DFT (PBE) run on trigonal ordered ReSe1.5Te0.5 in P3m1 finished: density of states at the Fermi level = 0.816 states/eV per atom, spin polarisation near the Fermi level = 23.71 %, largest spin moment on one atom = 0.245 μB
PET-OMat-S (machine-learned potential) run on orthorhombic Hf3O8W in C222 finished: volume = 14.1 Å³ per atom
DFT (PBEsol) run on tetragonal Co3Cu in I4/mmm, -1.6% biaxial strain parallel to (110) finished: volume = 10.5 Å³ per atom
SCAN run on tetragonal GeHfO8Si2 in I-4m2 (remark: doubtful: it includes the strain energy of another functional's geometry) finished: formation energy = -2.77 eV per atom